{"compound": "ScCuAg", "space_group": "I4mm, No. 107", "method": "r2SCAN meta-GGA", "formation energy [eV/atom]": -0.24}
{"compound": "CeSc3S6", "space_group": "P2_1/m, No. 11", "method": "r2SCAN meta-GGA", "closest Sc–S contact distance [Å]": 2.51, "closest Ce–S contact distance [Å]": 2.87}
{"compound": "HfTaGa6", "space_group": "P4/mmm, No. 123", "method": "r2SCAN meta-GGA", "shear modulus [GPa]": 94.5, "Young's modulus E [GPa]": 227, "Poisson's coefficient ν": 0.20, "mass density [g/cm3]": 10, "bulk modulus [GPa]": 128, "universal anisotropic index": 0.21}
{"compound": "RuSbO4", "space_group": "P2_1/c, No. 14", "method": "HSE06 hybrid DFT", "maximum absolute local magnetic moment on Ru (atomic-sphere integration) [μ_B]": 0.63}
{"compound": "La6MgCo2", "space_group": "C2/m", "method": "r2SCAN meta-GGA", "La 5d orbital occupancy per atom": 2.5, "E_F-referenced center of mass of the occupied La 5d partial DOS [eV]": -1.38, "La 4f orbital occupancy per atom": 0.2, "E_F-referenced center of mass of the occupied La 4f partial DOS [eV]": -1.20, "Co 3d orbital occupancy per atom": 7.9, "E_F-referenced center of mass of the occupied Co 3d partial DOS [eV]": -1.71}
{"compound": "Y2FeAuC", "space_group": "P4/mmm, No. 123", "method": "r2SCAN meta-GGA", "bulk modulus K [GPa]": 110}
{"compound": "Ba2Sn3Bi2", "space_group": "C2/m, No. 12", "method": "r²SCAN+rVV10", "total DOS at the Fermi energy calculated with SOC [per eV per atom]": 0.56}
{"compound": "Na2MgZnSb2", "space_group": "Ibam", "method": "r²SCAN + spin-orbit coupling", "magnitude of the valence-band spin splitting [meV]": 0.00, "spin-splitting coefficient α_VB [eV Å]": 0.00, "conduction-band spin splitting [meV]": 0.00, "conduction-band spin-splitting coefficient α [eV Å]": 0.00}
{"compound": "Sr2CuF8", "space_group": "P-1, No. 2", "method": "r2SCAN meta-GGA", "closest Cu–F contact distance [Å]": 1.75, "closest F–F contact distance [Å]": 1.97, "closest Sr–F contact distance [Å]": 2.44}
{"compound": "Zr5MoRu4", "space_group": "P4/mmm, No. 123", "method": "r2SCAN meta-GGA", "CIELAB lightness L*": 78, "a* value": 2, "CIELAB b*": 2, "chroma (C*_ab)": 3}
{"compound": "perovskite RbPdF3", "method": "r2SCAN meta-GGA", "EFG V_zz (Rb) [×10²¹ V/m²]": 0.00, "EFG V_zz (Pd) [×10²¹ V/m²]": 0.00, "EFG V_zz (F) [×10²¹ V/m²]": 14.9, "quadrupole asymmetry parameter for fluorine": 0.00}
{"compound": "Cu3GeSe4", "space_group": "I-42m, No. 121", "method": "r2SCAN meta-GGA", "imaginary part of the interband dielectric function at 3 eV": 4.8, "imaginary part of the interband dielectric function at 5 eV": 7.2}
{"compound": "BaMgP2O7", "space_group": "P21/c", "method": "r2SCAN meta-GGA", "stiffness coefficient c44 [GPa]": 39.1, "stiffness coefficient c55 [GPa]": 37.4, "stiffness coefficient c66 [GPa]": 52.1, "stiffness coefficient c15 [GPa]": -5.5, "stiffness coefficient c25 [GPa]": -4.7, "stiffness coefficient c35 [GPa]": 2.3}
{"compound": "SrLa5Zn6", "space_group": "Cmmm, No. 65", "method": "r2SCAN meta-GGA", "worst-axis ρ_0λ [×10⁻¹⁶ Ω m²]": 19.2, "charge-current spin polarization P_j [%]": -5}
{"compound": "ZrTa2C2", "space_group": "Immm, No. 71", "method": "r2SCAN meta-GGA", "mean Zr Bader volume [Å³]": 13.7, "mean Ta Bader volume [Å³]": 15.6, "mean C Bader volume [Å³]": 12.5}
{"compound": "NiPt3Ga", "space_group": "Cmcm, No. 63", "method": "r2SCAN meta-GGA", "stiffness coefficient c44 [GPa]": 85.6, "stiffness coefficient c55 [GPa]": 107, "stiffness coefficient c66 [GPa]": 91.9}
{"compound": "K2Pb2SeS2", "space_group": "C2/m", "method": "r²SCAN+rVV10", "closest Pb–S contact distance [Å]": 2.64, "closest Pb–Se contact distance [Å]": 2.94, "closest K–Se contact distance [Å]": 3.19}
{"compound": "ScFe4Zn", "space_group": "F-43m, No. 216", "method": "r2SCAN meta-GGA", "Sc 3d orbital occupancy per atom": 2.1, "E_F-referenced center of mass of the occupied Sc 3d partial DOS [eV]": -1.97, "Fe 3d orbital occupancy per atom": 6.8, "E_F-referenced center of mass of the occupied Fe 3d partial DOS [eV]": -2.44, "Zn 3d orbital occupancy per atom": 10, "E_F-referenced center of mass of the occupied Zn 3d partial DOS [eV]": -7.21}
{"compound": "Al2VO4(OH)3", "space_group": "C2/m, No. 12", "method": "r²SCAN shifted to the HSE06 gap", "index of refraction at 589 nm for light polarized 26° from the c-axis": 1.75, "refractive index n_b at 589 nm": 1.77, "refractive index for 589 nm light polarised at an angle of 49° to the a-axis": 1.79}
{"compound": "Y2Pd6Sn", "space_group": "P-3m1, No. 164", "method": "r2SCAN meta-GGA", "Sn 5p orbital occupancy per atom": 2.7, "E_F-referenced center of mass of the occupied Sn 5p partial DOS [eV]": -3.84}
{"compound": "Li2LaYTe4", "space_group": "P2/m, No. 10", "method": "r²SCAN+rVV10", "hole effective mass along a* [mₑ]": 0.29, "m_h* along c [mₑ]": 1.6, "hole effective mass along b [mₑ]": 1.6}
{"compound": "CrTiO4(SO4)", "space_group": "P1, No. 1", "method": "r2SCAN meta-GGA", "energy above the convex hull [meV per atom]": 26, "atomization energy per atom [eV/atom]": 5.07, "mass density [g/cm3]": 2.66}
{"compound": "thiospinel FeSc2S4", "method": "r2SCAN meta-GGA", "first-order pressure coefficient of the electronic gap [meV/GPa]": -27.1, "theoretical slope of E_g versus the natural logarithm of volume [eV]": 2.15, "theoretical rate of change of the minimum vertical gap with the natural logarithm of volume [eV]": 1.51, "logarithmic derivative of the magnetic moment with respect to volume": 0.08, "bulk modulus [GPa]": 79.4}
{"compound": "ordered SnTe0.5S0.5", "space_group": "R-3m, No. 166", "method": "r²SCAN+rVV10", "imaginary part of the interband dielectric function at 0.5 eV": 11, "imaginary part of the interband dielectric function at 0.75 eV": 14, "imaginary part of the interband dielectric function at 1 eV": 25, "imaginary part of the interband dielectric function at 1.25 eV": 29, "imaginary part of the interband dielectric function at 1.5 eV": 37, "imaginary part of the interband dielectric function at 2 eV": 54}